At the r²SCAN level, RbLiCdS₂ (space group F222, orthorhombic) shows an atomic volume of 24.4 Å³ per atom.